Sc2Mg3Zr in P4/mmm, No. 123 by DFT-r2SCAN -> Sc 3d orbital occupancy per atom 2.0, normalized first moment of the occupied Sc 3d projected density of states about EF -0.91 eV, Zr 4d orbital occupancy per atom 3.6, normalized first moment of the occupied Zr 4d projected density of states about EF -1.11 eV
AgGaSn3 in C2/m, No. 12 by DFT-r2SCAN -> Sn 5s orbital occupancy per atom 1.6, normalized first moment of the occupied Sn 5s projected density of states about EF -6.85 eV, Sn 5p orbital occupancy per atom 2.5, normalized first moment of the occupied Sn 5p projected density of states about EF -3.09 eV
La8PdSn2 in C2/m, No. 12 by DFT-r2SCAN -> Sn 5s orbital occupancy per atom 1.3, normalized first moment of the occupied Sn 5s projected density of states about EF -7.20 eV, Sn 5p orbital occupancy per atom 2.8, normalized first moment of the occupied Sn 5p projected density of states about EF -1.97 eV
AuAsSe4 in P-1, No. 2 by r²SCAN+rVV10 -> Au 5d orbital occupancy per atom 9.3, band center ε_5d − E_VBM of occupied Au states -4.46 eV, As 4s orbital occupancy per atom 1.5, band center ε_4s − E_VBM of occupied As states -12.40 eV, As 4p orbital occupancy per atom 2.9, Se 4p orbital occupancy per atom 4.3
Sb2SeS2 in R-3m by r²SCAN+rVV10 -> Sb 5s orbital occupancy per atom 1.9, band center ε_5s − E_VBM of occupied Sb states -8.41 eV, Sb 5p orbital occupancy per atom 2.4, Se 4p orbital occupancy per atom 4.6, band center ε_4p − E_VBM of occupied Se states -2.89 eV, S 3p orbital occupancy per atom 4.5
Sc6Fe2In in Immm, No. 71 by DFT-r2SCAN -> In 5p orbital occupancy per atom 3.0, normalized first moment of the occupied In 5p projected density of states about EF -1.88 eV
Hf3IrAl3Ge2 in P-62m, No. 189 by DFT-r2SCAN -> Ge 4s orbital occupancy per atom 1.2, normalized first moment of the occupied Ge 4s projected density of states about EF -10.13 eV, Ge 4p orbital occupancy per atom 3.0, normalized first moment of the occupied Ge 4p projected density of states about EF -4.21 eV
KVSbI6 in P312 by r²SCAN+U+rVV10 -> Sb 5p orbital occupancy per atom 2.4, I 5p orbital occupancy per atom 5.4, band center ε_5p − E_VBM of occupied I states -2.14 eV
GaCr4S8 in F-43m by DFT-r2SCAN -> Ga 4s orbital occupancy per atom 1.0, normalized first moment of the occupied Ga 4s projected density of states about EF -8.41 eV, Ga 4p orbital occupancy per atom 1.6, Cr 3d orbital occupancy per atom 4.7, normalized first moment of the occupied Cr 3d projected density of states about EF -2.29 eV, S 3p orbital occupancy per atom 4.6
TbSnGe in Cmcm, No. 63 by DFT-r2SCAN -> Tb 5d orbital occupancy per atom 2.2, normalized first moment of the occupied Tb 5d projected density of states about EF -2.20 eV, Sn 5s orbital occupancy per atom 1.4, normalized first moment of the occupied Sn 5s projected density of states about EF -7.18 eV, Sn 5p orbital occupancy per atom 2.6, normalized first moment of the occupied Sn 5p projected density of states about EF -2.68 eV
BaSr2Zn2Si2 in R-3m, No. 166 by r²SCAN+rVV10 -> Ba 5p orbital occupancy per atom 6.0, normalized first moment of the occupied Ba 5p projected density of states about EF -13.72 eV, Zn 3d orbital occupancy per atom 10, normalized first moment of the occupied Zn 3d projected density of states about EF -7.51 eV, Si 3p orbital occupancy per atom 4.2, normalized first moment of the occupied Si 3p projected density of states about EF -2.06 eV
Na3WO4F in Pnma by DFT-r2SCAN -> W 5d orbital occupancy per atom 3.2, band center ε_5d − E_VBM of occupied W states -3.04 eV, O 2p orbital occupancy per atom 4.9, band center ε_2p − E_VBM of occupied O states -1.47 eV, F 2p orbital occupancy per atom 5.8, band center ε_2p − E_VBM of occupied F states -0.88 eV